DFT results

| Formula | System | Theory | Remark | Result |
|---|---|---|---|---|
| O vacancy holding two H in amorphous In-Ga-Zn oxide (In:Ga:Zn = 4:2:3) | mean over sites | HISS | a learned potential made the glass; not checked against measurements | H incorporation energy per atom in the vacancy, referenced to H$_{2}$ gas, charge 0 when empty and 0 when filled, Fermi level at the CBM (negative is favorable) 0.11 eV; H incorporation energy per atom in the vacancy, referenced to H$_{2}$ gas, charge +2 when empty and 0 when filled, Fermi level at the CBM (negative is favorable) -0.07 eV |
| an O vacancy holding one H in amorphous In-Ga-Zn oxide (In:Ga:Zn = 2:3:1) | mean over 5 sites with 1 In + 2 Ga around the site | HSE06 | a learned potential made the glass; not checked against measurements | H incorporation energy per atom in the vacancy, referenced to H$_{2}$ gas, charge 0 when empty and +1 when filled, Fermi level at the CBM (negative is favorable) -0.16 eV; H incorporation energy per atom in the vacancy, referenced to H$_{2}$ gas, charge +2 when empty and +1 when filled, Fermi level at the CBM (negative is favorable) -0.54 eV |
| V_O containing one H in amorphous In_5Ga_1Zn_6O_x | mean over sites | DD-PBE0 | a learned potential made the glass; not checked against measurements | H incorporation energy per atom in the vacancy, referenced to H$_{2}$ gas, charge 0 when empty and +1 when filled, Fermi level at the CBM (negative is favorable) -0.20 eV; H incorporation energy per atom in the vacancy, referenced to H$_{2}$ gas, charge +2 when empty and +1 when filled, Fermi level at the CBM (negative is favorable) -0.55 eV |
| oxygen vacancy containing two hydrogen atoms, low-density amorphous InGaZnO$_{4}$, 5.24 g/cc | mean over sites | HSE06 (relaxed in HSE06) | a learned potential made the glass; not checked against measurements | H incorporation energy per atom in the vacancy, referenced to H$_{2}$ gas, charge 0 when empty and 0 when filled, Fermi level at the CBM (negative is favorable) 0.07 eV; H incorporation energy per atom in the vacancy, referenced to H$_{2}$ gas, charge +2 when empty and 0 when filled, Fermi level at the CBM (negative is favorable) -0.21 eV |